[DD-r2SCANH with spin-orbit coupling] Ga2Al4O9 in P-3c1: calculated electronic band gap = 8.36 eV